Simulation summary

formula & system & theory & remark & electronic energy of the adduct formed as the fourth intermediate, taking the reactants at infinite separation as zero [kJ/mol] \\
\hline
Si–O bond cleavage in SiF3-OAs(OH)2 (a cluster model of As-doped oxide) by aqueous HF & with 3 extra explicit water molecules and 1 M etchant, via an associative route & ωB97M-V/SMD//B3LYP-D4 & this method missed its lab check; a structure keeps a stray imaginary mode & -53.1 \\